DFT results

formula; system; functional; remark; work function of the uncoated surface [eV]
adsorbate-free Ir(111) surface; ordered monolayer of the carboxylic acid C7H5F9O2 (R-COOH → RCOO* + ½ H2, R = 1H,1H,2H,2H-perfluorohexyl), 2.24 molecules per nm², 1 per cell; rev-vdW-DF2; not checked against measurements; 5.79